| Formula | Case | Functional | Result |
|---|---|---|---|
| exit-channel complex of the protolysis Rh(CH2CHCH2)(CO)2(g) + HCOOH(g) → Rh(HCOO)(CO)2(g) + CH3CHCH2(g) | singlet state | ωB97X-D3(BJ) | distance between the Rh and C atoms whose bond is broken in the reaction 2.25 Å; Mayer bond order of the Rh–C bond broken in the reaction 0.92; distance between the H and O atoms whose bond is broken in the reaction 5.74 Å; Mayer bond order of the H–O bond broken in the reaction 0.00; r(Rh–O) for the bond made in the reaction 2.03 Å; Mayer bond order for the rhodium–oxygen bond established in the course of the reaction 0.47 |
| Rh(CH2CHCH2)3 + SiH2I2 → Rh(CH2CHCH2)2I + SiH2ICH2CHCH2 ligand-exchange transition state in the gas phase | via the spin-singlet route | ωB97X-D3(BJ) | length of the breaking Rh–C bond 2.30 Å; Mayer bond order (MBO) of the Rh–C bond being broken 0.91; length of the breaking Si–I bond 2.75 Å; Mayer bond order (MBO) of the Si–I bond being broken 0.67; Rh···I separation in the nascent bond 3.95 Å; Mayer bond order of the incipient Rh···I bond 0.07 |
| the transition state of the gas-phase protolysis Rh(CH2CHCH2)(CO)2 + CH3OH → Rh(CH3O)(CO)2 + CH3CHCH2 | singlet path | ωB97X-D3(BJ) | length of the breaking Rh–C bond 2.26 Å; Mayer bond order (MBO) of the Rh–C bond being broken 0.65; length of the breaking H–O bond 1.26 Å; Mayer bond order (MBO) of the H–O bond being broken 0.36; Rh···O separation in the nascent bond 2.03 Å; Mayer bond order of the incipient Rh···O bond 0.37 |
| gas-phase protolysis RhCp(CO)2 + N2H4 → Rh(NH2NH)(CO)2 + CpH | - | ωB97X-D3(BJ) | distance between the Rh and C atoms of the reacting bond in the first reactant 2.23 Å; Rh–C Mayer bond order in the first reactant (reacting bond) 1.68; Rh partial charge in the first reactant (Hirshfeld scheme) 0.21 e; internuclear distance of the reacting H–N bond in the second reactant 1.02 Å; Mayer bond order of the reacting H-N bond in the second reactant 0.99 |